Simulation summary

Task: estimate the RPBE//r2SCAN+rVV10 result for the reaction O-H* + Zr(NMe2)4 → O-Zr(NMe2)3* + HNMe2 (first ligand exchange) on amorphous Ta2O5 with 4.7 OH per nm² (1.27 nm² cell) (remark: r2SCAN+rVV10 missed its lab check on barriers; a barrierless path may exist; a lower path may exist; one patch of a glass that a learned potential made; other bonds change too).
Answer: overall kinetic barrier for reaction and desorption (largest cumulative climb between any state and a later one) 0.47 eV

Task: estimate the r2SCAN on HSE06 geometries result for the point defect v(Ge) in alpha-quartz GeO2 (charge -3, spin 1/2, about C1 symmetry, nucleus: O with 2 Ge at 1.74 to 1.75 Å, 2.95 Å from the atom with the most spin) (remark: this charge is never the stable one).
Answer: ¹⁷O nuclear quadrupole coupling e²Qq/h -7.20 MHz and Voronoi spin population of the atom 0.015 electrons

Task: estimate the r²SCAN result for a Ga atom (bonded to 4 O; 3.28 Å from the defect) at interstitial H (charge -1; as H on metal; nearest metals Zn at 1.7 Å, Zn at 1.7 Å, Zn at 2.4 Å, Zn at 3.1 Å and In at 3.1 Å) in amorphous In-Ga-Zn oxide (In:Ga:Zn = 1:3:2) (remark: such values missed their lab check; a learned potential made the glass; usually not the lowest form at this charge).
Answer: C_Q(⁷¹Ga) -23.5 MHz and quadrupolar asymmetry parameter ηQ 0.66

Task: estimate the r²SCAN result for an O vacancy near an interface of the HfO2/SiO2/Si(001) stack (1.1 Å into the amorphous HfO2 from interface 2, the first interface of SiO2 with HfO2, total charge 0, reaction: the O vacancy + H2 → 2 H on its cations) (remark: one path at one site in one model; the start was held apart, and is no minimum; the H2 is bound to the site; a doubtful saddle; no saddle lies above both ends; not checked against measurements).
Answer: forward activation energy 0.00 eV

Q: What does CCSD(T)//PBE0-D3(BJ) give for the gas-phase reaction TiH4 → TiH3 + H (remark: not checked against measurements)?
A: The BDE at 298 K is 235.5 kJ mol⁻¹.

Task: estimate the HSE result for wurtzite GaN with Li on 4.17% of the cation sites and Hf on 8.33% of the cation sites (stress-free, one quasi-random Ga42Hf4Li2N48 cell, single domain) (remark: not checked against measurements).
Answer: elastic stiffness C11 323 GPa, elastic stiffness C12 127 GPa, elastic stiffness C13 103 GPa, elastic stiffness C33 333 GPa and elastic stiffness C44 89 GPa

Task: estimate the CCSD(T)//PBE0-D3(BJ) result for the gas-phase reaction Hf(OMe)3(OEt) → Hf(OMe)2(OEt) + OMe (remark: not checked against measurements).
Answer: BDE at 298 K 496.0 kJ mol⁻¹

Task: estimate the rev-vdW-DF2 result for the reaction Rh(C2H4)2(Cp)* → Rh(cyclo[CCHCHCHCH])(C2H4)2* + H* on Rh(111) precovered with 5.7 NH per nm² (1.57 nm² cell) (remark: this method missed its lab check on clean surfaces' barriers; any barrier to entering the layer is left out).
Answer: ETS relative to the gas-phase reactant -0.03 eV

Q: What does RPBE on r2SCAN+rVV10 geometries give for polar o-phase (Pca21) Hf0.5Zr0.5O2(001) with VN(110) top and bottom contacts shorted together (8 cation planes thick, ordered alloy, rock-salt VN strained to fit the film, single domain, polarization counted from cubic fluorite) (remark: not checked against measurements; the electrode is strained by up to 6.4%; an electrode reconstructed; an interface reacted)?
A: The normal component of the electric field within the film (negative if directed against the polarisation) is -1.6 MV/cm.

Task: estimate the PBEsol (partly with r2SCAN force constants) + T-matrix result for the point defect La(Ge) in zinc-blende Ge0.5Si0.5 in F-43m, #216 (ordered model, charge -1, La relaxed off the site, like an interstitial beside a vacancy) (remark: not checked against measurements; from a small supercell, whose images affect the defect strongly; the real, disordered material conducts heat much less well; rough, as an atom is too loosely held to be harmonic).
Answer: resonance frequency for phonon scattering 0.77 THz

Q: What does LAK on r2SCAN+rVV10 geometries give for 2H-phase WSe2 (P63/mmc) with 3.12% V-for-W substitution (dopant concentration 5.0×10²⁰ cm⁻³) (bulk layered crystal, periodic array of neutral dopants, at the undoped r2SCAN+rVV10 lattice, no spin-orbit coupling) (remark: not checked against measurements; the sampled k-points may miss some valleys)?
A: The energy difference between the valence band edge and the Fermi level (Ev − EF) is 0.226 eV and the EC − EF is 1.379 eV.

Q: What does RPBE//r2SCAN+rVV10 give for hydroxylated α-Al2O3(0001) at 15.3 bridging OH per 100 Å² after adsorbing 2.9 HCl per 100 Å² (1.37 nm² cell)?
A: The modification-induced vacuum level shift, measured against the potential deep inside the slab is 2.61 eV.

Q: What does HSE give for N on C's site next to interstitial H in 3C-SiC in F-43m (in its lowest form at each charge) (remark: not checked against measurements)?
A: The change in defect formation energy at -1.5% volumetric strain under hydrostatic deformation, charge state 0 is -11 meV, the change in defect formation energy at +1.5% volumetric strain under hydrostatic deformation, charge state 0 is 10 meV, the ΔEf at -2% biaxial strain in the (001) plane, lowest-energy defect orientation, q = 0 is -30 meV, the ΔEf at +2% biaxial strain in the (001) plane, lowest-energy defect orientation, q = 0 is 15 meV, the E_form(ε = -1%) − E_form(ε = 0), uniaxial σ ∥ [110], q = 0, lowest-energy orientation is -24 meV and the E_form(ε = +1%) − E_form(ε = 0), uniaxial σ ∥ [110], q = 0, lowest-energy orientation is -7 meV.

Q: What does LAK on r2SCAN geometries give for an O atom (bonded to 1 In, 1 Ga and 1 Zn; 3.36 Å from the defect) at an O vacancy holding one H (charge -1; as H on metal; the missing O was bonded to 2 In, 1 Ga and 1 Zn; nearest metals Ga at 1.7 Å, Zn at 2.6 Å, In at 2.6 Å, In at 3.0 Å and Zn at 3.4 Å) in amorphous InGaZnO4 of low density (4.75 g/cm³) (remark: such values missed their lab check; a learned potential made the glass; it may ionize in a larger cell; metals trap two of the electrons, and in HSE06 such forms are almost never as stable as charge +1; includes a lasting rearrangement of the glass)?
A: The C_Q(¹⁷O) is 5.11 MHz.

Q: What does PBE0-D3(BJ)/SMD//B3LYP-D4 give for the aqueous cleavage of the Si-O bond of Si(OH)2-O in the ring Si(OH)2O(SiH2O)4 (a cluster model of SiO2) by HF (3 further explicit waters, etchant at 1 mol/L, an alternative to the lowest path found, associative path) (remark: this method missed its lab check)?
A: The Δ‡G at 25 °C (greatest increase from the reactants or any preceding local minimum) is 50.8 kJ mol⁻¹.

Task: estimate the B2GP-PLYP-D3(BJ)//ωB97X-D3(BJ) result for dissociative electron attachment to gas-phase LiI producing Li⁻ and I (remark: not checked against measurements).
Answer: thermochemical onset at 0 K 3.02 eV